Computed values

| compound | symmetry | system | functional | result |
|---|---|---|---|---|
| Lu2Na3Cl9 | P1 | - | r2SCAN+rVV10 | density 3.46 g/cm³; energy above competing phases 18 meV/atom; cohesive energy 4.15 eV/atom |
| OsZr2B6 | Pbam | NM calculation | DFT (r2SCAN) | volume 9.8 Å³ per atom |
| IrCa2O4 | Pbam | - | DFT (r2SCAN) | largest atomic moment 0.46 μB; magnetisation 0.00 T; size of the spin polarisation at Fermi level 0.0 %; lead of parallel spins over the best other order -2 meV per magnetic atom |
| Cr2LiO5 | C2/c | - | r2SCAN+U | largest atomic moment 2.07 μB; magnetisation 0.38 T; size of the spin polarisation at Fermi level 100 %; lead of parallel spins over the best other order 28 meV per magnetic atom |